DFT results

- a free-standing (211) film of 5 cation layers cut from antipolar orthorhombic (Pbca) Hf0.5Zr0.5O2, indexed on a 10.0 × 5.2 × 5.1 Å cell, Hf and Zr in alternate planes, with 4 × (O replaced by 2 F) on each face per 90 Å² cell: r2SCAN on r2SCAN+rVV10 geometries (remark: not checked against measurements) surface energy (mean of both faces, relative to the crystal and free HF and H2O at 0 K) -0.24 J/m2, energy with respect to the bulk monoclinic (P21/c) phase and isolated HF and H2O molecules at 0 K -27.6 meV per cation, E_rel of the parent crystal (reference: bulk monoclinic P21/c) 40.9 meV per cation, reaction energy relative to the bare film per O replaced by 2 F, consuming HF and releasing H2O (negative if favorable) -2.182 eV, unsigned vacuum potential jump ΔV_vac between opposite faces 0.07 eV
- T-phase (P42/nmc) ZrO2 (001) film with 2 layers of metal ions and vacuum on both sides, Miller indices referred to a 3.6 × 3.6 × 5.2 Å cell, 2 H2O adsorbed per 26 Å² surface cell on each side: r2SCAN+rVV10 (remark: this method missed its lab check; it may have no barrier to the lower form; only metastable) surface energy (mean of both faces, relative to the crystal and free H2O at 0 K) -0.01 J/m2, total-energy change on adsorption per H2O added to the pristine slab (negative if stabilizing) -1.242 eV